Calculated properties

Compound  System  Theory  Remark  ⟨d⟩ of the stretching bonds [Å]
α-cristobalite SiO2(101) surface with 4.9 NH2/nm²  band of the Si-N stretch of NH2 bonded to Hf and Si (2 modes per cell) at the reacting site after the step N-H* + HfCl4 → N-HfCl3* + HCl, 1.6 nm² cell  rev-vdW-DF2  one of several forms of this termination; the product may have lower forms  1.752